Computed values

compound & symmetry & case & method & remark & result \\
\hline
PbHgTe2 & Amm2, no. 38 & - & vdW-DF2 & doubtful & average vF 4.141 10⁵ m/s \\
CaGaAsO & P63mc & +2.25% shear strain between [0001] and [1-100] & DFT (LDA) & - & theoretical energy band gap 1.42 eV \\
CuRh5Al9 & R3 & at 3 GPa & DFT-PBEsol & - & V/N 14.9 Å^3/atom \\
Ti5Si & R32, no. 155 & at 5 GPa & DFT-PBEsol & - & V/N 15.2 Å^3/atom \\